DFT results

We ran r²SCAN+rVV10 shifted to the HSE06 gap on RbK2Sn2Cl7 [Imm2] and found that its direct absorption edge (α = 1 μm⁻¹) is 2.99 eV, its theoretical absorption edge offset above E_g is 0.00 eV, its direct absorption edge (α = 10 μm⁻¹) is 3.30 eV, its coefficient of direct absorption for 589 nm light is 0.00 per μm and its ideal solar cell efficiency for a 0.5 μm thick absorber with direct absorption only is 4.8 %.
We ran r²SCAN shifted to the HSE06 gap on GaNaO6Te2 [Pbca] and found that its direct absorption edge (α = 1 μm⁻¹) is 4.55 eV, its theoretical absorption edge offset above E_g is 0.19 eV, its direct absorption edge (α = 10 μm⁻¹) is 4.80 eV, its coefficient of direct absorption for 589 nm light is 0.00 per μm and its ideal solar cell efficiency for a 0.5 μm thick absorber with direct absorption only is 0.0 %.
We ran r²SCAN+U shifted to the HSE06 gap on CoNb2O6 [C2/m] and found that its direct absorption edge (α = 1 μm⁻¹) is 4.37 eV, its theoretical absorption edge offset above E_g is 0.21 eV, its direct absorption edge (α = 10 μm⁻¹) is 4.97 eV, its coefficient of direct absorption for 589 nm light is 0.00 per μm and its ideal solar cell efficiency for a 0.5 μm thick absorber with direct absorption only is 0.0 %.
We ran r²SCAN+rVV10 shifted to the HSE06 gap on CCl2F3I [Cmce] and found that its direct absorption edge (α = 1 μm⁻¹) is 3.84 eV, its theoretical absorption edge offset above E_g is 0.53 eV, its direct absorption edge (α = 10 μm⁻¹) is 4.48 eV, its coefficient of direct absorption for 589 nm light is 0.00 per μm and its ideal solar cell efficiency for a 0.5 μm thick absorber with direct absorption only is 0.3 %.
When BaBiO6SbSr [P-1] is calculated with r²SCAN shifted to the HSE06 gap + SOC, the direct absorption edge (α = 1 μm⁻¹) is 3.50 eV, the theoretical absorption edge offset above E_g is 0.91 eV, the direct absorption edge (α = 10 μm⁻¹) is 3.67 eV, the coefficient of direct absorption for 589 nm light is 0.00 per μm and the ideal solar cell efficiency for a 0.5 μm thick absorber with direct absorption only is 1.0 %.
When Sr2ScO3I [P4/nmm] is calculated with r²SCAN shifted to the HSE06 gap + SOC, the direct absorption edge (α = 1 μm⁻¹) is 5.23 eV, the theoretical absorption edge offset above E_g is 0.57 eV, the direct absorption edge (α = 10 μm⁻¹) is 5.84 eV, the coefficient of direct absorption for 589 nm light is 0.00 per μm and the ideal solar cell efficiency for a 0.5 μm thick absorber with direct absorption only is 0.0 %.
We ran r²SCAN+rVV10 shifted to the HSE06 gap on C11H14N2O [C2/c] and found that its direct absorption edge (α = 1 μm⁻¹) is 5.46 eV, its theoretical absorption edge offset above E_g is 0.35 eV, its direct absorption edge (α = 10 μm⁻¹) is 7.25 eV, its coefficient of direct absorption for 589 nm light is 0.00 per μm and its ideal solar cell efficiency for a 0.5 μm thick absorber with direct absorption only is 0.0 %.
When BaSrCl2F2 [P4mm] is calculated with r²SCAN shifted to the HSE06 gap, the direct absorption edge (α = 1 μm⁻¹) is 7.67 eV, the theoretical absorption edge offset above E_g is 0.79 eV, the direct absorption edge (α = 10 μm⁻¹) is 8.11 eV, the coefficient of direct absorption for 589 nm light is 0.00 per μm and the ideal solar cell efficiency for a 0.5 μm thick absorber with direct absorption only is 0.0 %.
We ran r²SCAN shifted to the HSE06 gap on cesium calcium copper hydride (CsCaCuH4) [P2_1/m] and found that its direct absorption edge (α = 1 μm⁻¹) is 3.80 eV, its theoretical absorption edge offset above E_g is 0.37 eV, its direct absorption edge (α = 10 μm⁻¹) is 4.12 eV, its coefficient of direct absorption for 589 nm light is 0.00 per μm and its ideal solar cell efficiency for a 0.5 μm thick absorber with direct absorption only is 0.2 %.
When Cs3HoEr2S6 [C2/m] is calculated with r²SCAN+rVV10 shifted to the HSE06 gap (remark: 4f levels left out), the direct absorption edge (α = 1 μm⁻¹) is 3.63 eV, the theoretical absorption edge offset above E_g is 0.64 eV, the direct absorption edge (α = 10 μm⁻¹) is 3.79 eV, the coefficient of direct absorption for 589 nm light is 0.00 per μm and the ideal solar cell efficiency for a 0.5 μm thick absorber with direct absorption only is 0.6 %.
When C10H14DyN3O10 [P-1] is calculated with r²SCAN+rVV10 shifted to the HSE06 gap (remark: 4f levels left out), the direct absorption edge (α = 1 μm⁻¹) is 3.59 eV, the theoretical absorption edge offset above E_g is 0.09 eV, the direct absorption edge (α = 10 μm⁻¹) is 5.28 eV, the coefficient of direct absorption for 589 nm light is 0.00 per μm and the ideal solar cell efficiency for a 0.5 μm thick absorber with direct absorption only is 0.8 %.
We ran r²SCAN+rVV10 shifted to the HSE06 gap on C16H28MnN10O10 [P-1] and found that its direct absorption edge (α = 1 μm⁻¹) is 5.40 eV, its theoretical absorption edge offset above E_g is 1.12 eV, its direct absorption edge (α = 10 μm⁻¹) is 6.65 eV, its coefficient of direct absorption for 589 nm light is 0.00 per μm and its ideal solar cell efficiency for a 0.5 μm thick absorber with direct absorption only is 0.0 %.
We ran r²SCAN shifted to the HSE06 gap on wurtzite BeSe [P63mc] and found that its direct absorption edge (α = 1 μm⁻¹) is 5.37 eV, its theoretical absorption edge offset above E_g is 1.25 eV, its direct absorption edge (α = 10 μm⁻¹) is 5.61 eV, its coefficient of direct absorption for 589 nm light is 0.00 per μm and its ideal solar cell efficiency for a 0.5 μm thick absorber with direct absorption only is 0.0 %.
We ran r²SCAN+rVV10 shifted to the HSE06 gap on C6H7ClINO4 [P-1] and found that its direct absorption edge (α = 1 μm⁻¹) is 4.70 eV, its theoretical absorption edge offset above E_g is 0.11 eV, its direct absorption edge (α = 10 μm⁻¹) is 4.76 eV, its coefficient of direct absorption for 589 nm light is 0.00 per μm and its ideal solar cell efficiency for a 0.5 μm thick absorber with direct absorption only is 0.0 %.
We ran r²SCAN+rVV10 shifted to the HSE06 gap on YbBr2 [Pbca] and found that its direct absorption edge (α = 1 μm⁻¹) is 3.70 eV, its theoretical absorption edge offset above E_g is 0.39 eV, its direct absorption edge (α = 10 μm⁻¹) is 3.82 eV, its coefficient of direct absorption for 589 nm light is 0.00 per μm and its ideal solar cell efficiency for a 0.5 μm thick absorber with direct absorption only is 0.9 %.
We ran r²SCAN+rVV10 shifted to the HSE06 gap on C12H18BaN8O10 [C2] and found that its direct absorption edge (α = 1 μm⁻¹) is 4.23 eV, its theoretical absorption edge offset above E_g is 0.04 eV, its direct absorption edge (α = 10 μm⁻¹) is 5.72 eV, its coefficient of direct absorption for 589 nm light is 0.00 per μm and its ideal solar cell efficiency for a 0.5 μm thick absorber with direct absorption only is 0.0 %.
We ran r²SCAN+rVV10 shifted to the HSE06 gap on rubidium lithium yttrium chloride (RbLiYCl5) [C2/c] and found that its direct absorption edge (α = 1 μm⁻¹) is 6.45 eV, its theoretical absorption edge offset above E_g is 0.21 eV, its direct absorption edge (α = 10 μm⁻¹) is 6.65 eV, its coefficient of direct absorption for 589 nm light is 0.00 per μm and its ideal solar cell efficiency for a 0.5 μm thick absorber with direct absorption only is 0.0 %.
We ran r²SCAN shifted to the HSE06 gap on CaLa2TiO6 [P21/c] and found that its direct absorption edge (α = 1 μm⁻¹) is 5.09 eV, its theoretical absorption edge offset above E_g is 0.11 eV, its direct absorption edge (α = 10 μm⁻¹) is 5.24 eV, its coefficient of direct absorption for 589 nm light is 0.00 per μm and its ideal solar cell efficiency for a 0.5 μm thick absorber with direct absorption only is 0.0 %.
We ran r²SCAN shifted to the HSE06 gap on Ga3BN4 [Cm] and found that its direct absorption edge (α = 1 μm⁻¹) is 3.72 eV, its theoretical absorption edge offset above E_g is 0.08 eV, its direct absorption edge (α = 10 μm⁻¹) is 4.79 eV, its coefficient of direct absorption for 589 nm light is 0.00 per μm and its ideal solar cell efficiency for a 0.5 μm thick absorber with direct absorption only is 0.5 %.
We ran r²SCAN shifted to the HSE06 gap on barium tantalum fluoride (BaTaF7) [P2_1/m] and found that its direct absorption edge (α = 1 μm⁻¹) is 8.09 eV, its theoretical absorption edge offset above E_g is 0.13 eV, its direct absorption edge (α = 10 μm⁻¹) is 8.57 eV, its coefficient of direct absorption for 589 nm light is 0.00 per μm and its ideal solar cell efficiency for a 0.5 μm thick absorber with direct absorption only is 0.0 %.
When Al2BaSe2Te2 [Cccm] is calculated with r²SCAN+rVV10 shifted to the HSE06 gap, the direct absorption edge (α = 1 μm⁻¹) is 3.70 eV, the theoretical absorption edge offset above E_g is 0.81 eV, the direct absorption edge (α = 10 μm⁻¹) is 3.88 eV, the coefficient of direct absorption for 589 nm light is 0.00 per μm and the ideal solar cell efficiency for a 0.5 μm thick absorber with direct absorption only is 0.5 %.
We ran r²SCAN shifted to the HSE06 gap on lithium thallium zinc fluoride (LiTlZnF4) [P2_1/m] and found that its direct absorption edge (α = 1 μm⁻¹) is 5.29 eV, its theoretical absorption edge offset above E_g is 0.05 eV, its direct absorption edge (α = 10 μm⁻¹) is 5.55 eV, its coefficient of direct absorption for 589 nm light is 0.00 per μm and its ideal solar cell efficiency for a 0.5 μm thick absorber with direct absorption only is 0.0 %.
We ran r²SCAN+rVV10 shifted to the HSE06 gap on NaGaHfBr6 [P-31c] and found that its direct absorption edge (α = 1 μm⁻¹) is 3.25 eV, its theoretical absorption edge offset above E_g is 0.39 eV, its direct absorption edge (α = 10 μm⁻¹) is 3.49 eV, its coefficient of direct absorption for 589 nm light is 0.00 per μm and its ideal solar cell efficiency for a 0.5 μm thick absorber with direct absorption only is 2.3 %.
We ran r²SCAN+rVV10 shifted to the HSE06 gap on F4GeZn [C2/c] and found that its direct absorption edge (α = 1 μm⁻¹) is 4.64 eV, its theoretical absorption edge offset above E_g is 0.67 eV, its direct absorption edge (α = 10 μm⁻¹) is 4.77 eV, its coefficient of direct absorption for 589 nm light is 0.00 per μm and its ideal solar cell efficiency for a 0.5 μm thick absorber with direct absorption only is 0.0 %.
When C6H5O7PSSn2 [P-1] is calculated with r²SCAN+rVV10 shifted to the HSE06 gap, the direct absorption edge (α = 1 μm⁻¹) is 4.28 eV, the theoretical absorption edge offset above E_g is 0.10 eV, the direct absorption edge (α = 10 μm⁻¹) is 4.89 eV, the coefficient of direct absorption for 589 nm light is 0.00 per μm and the ideal solar cell efficiency for a 0.5 μm thick absorber with direct absorption only is 0.0 %.
When rubidium potassium thallium fluoride (Rb2KTlF4) [P2/m] is calculated with r²SCAN shifted to the HSE06 gap, the direct absorption edge (α = 1 μm⁻¹) is 5.35 eV, the theoretical absorption edge offset above E_g is 0.13 eV, the direct absorption edge (α = 10 μm⁻¹) is 5.41 eV, the coefficient of direct absorption for 589 nm light is 0.00 per μm and the ideal solar cell efficiency for a 0.5 μm thick absorber with direct absorption only is 0.0 %.
We ran r²SCAN+U shifted to the HSE06 gap on KTP-type CrFKO4P and found that its direct absorption edge (α = 1 μm⁻¹) is 4.75 eV, its theoretical absorption edge offset above E_g is 0.28 eV, its direct absorption edge (α = 10 μm⁻¹) is 6.39 eV, its coefficient of direct absorption for 589 nm light is 0.00 per μm and its ideal solar cell efficiency for a 0.5 μm thick absorber with direct absorption only is 0.0 %.
When K3CdB5O10 [P21/c] is calculated with r²SCAN shifted to the HSE06 gap, the direct absorption edge (α = 1 μm⁻¹) is 5.94 eV, the theoretical absorption edge offset above E_g is 0.27 eV, the direct absorption edge (α = 10 μm⁻¹) is 7.08 eV, the coefficient of direct absorption for 589 nm light is 0.00 per μm and the ideal solar cell efficiency for a 0.5 μm thick absorber with direct absorption only is 0.0 %.
We ran r²SCAN+rVV10 shifted to the HSE06 gap on thallium scandium tin chloride (TlScSnCl6) [P312] and found that its direct absorption edge (α = 1 μm⁻¹) is 4.15 eV, its theoretical absorption edge offset above E_g is 0.14 eV, its direct absorption edge (α = 10 μm⁻¹) is 4.15 eV, its coefficient of direct absorption for 589 nm light is 0.00 per μm and its ideal solar cell efficiency for a 0.5 μm thick absorber with direct absorption only is 0.0 %.
When barium gallium niobium oxide (BaGaNbO5) [C2/c] is calculated with r²SCAN shifted to the HSE06 gap, the direct absorption edge (α = 1 μm⁻¹) is 4.76 eV, the theoretical absorption edge offset above E_g is 0.32 eV, the direct absorption edge (α = 10 μm⁻¹) is 5.03 eV, the coefficient of direct absorption for 589 nm light is 0.00 per μm and the ideal solar cell efficiency for a 0.5 μm thick absorber with direct absorption only is 0.0 %.
We ran r²SCAN+rVV10 shifted to the HSE06 gap on Cu4Ge3O12Si [Pmm2] and found that its direct absorption edge (α = 1 μm⁻¹) is 4.13 eV, its theoretical absorption edge offset above E_g is 0.01 eV, its direct absorption edge (α = 10 μm⁻¹) is 4.17 eV, its coefficient of direct absorption for 589 nm light is 0.00 per μm and its ideal solar cell efficiency for a 0.5 μm thick absorber with direct absorption only is 0.0 %.
When O4PPbTl [P2_1/m] is calculated with r²SCAN+rVV10 shifted to the HSE06 gap, the direct absorption edge (α = 1 μm⁻¹) is 4.53 eV, the theoretical absorption edge offset above E_g is 0.27 eV, the direct absorption edge (α = 10 μm⁻¹) is 4.95 eV, the coefficient of direct absorption for 589 nm light is 0.00 per μm and the ideal solar cell efficiency for a 0.5 μm thick absorber with direct absorption only is 0.0 %.